First-principles data

We ran HSE on LaAlB2O6 (R-3) and found that its computed largest spacing between adjacent energy levels near the Fermi level is 7.114 eV and its computed energy separation between the highest filled and lowest empty states is 7.114 eV.